Calculated properties

Q: What does r2SCAN+rVV10 give for radium antimonide (Ra₃Sb₄) (Fdd2, #43)?
A: The formation energy is -1.0 eV/atom.

Q: What does r2SCAN+rVV10 give for yttrium copper telluride (YCuTe₂) (I-42d, #122)?
A: The formation energy is -0.8 eV/atom.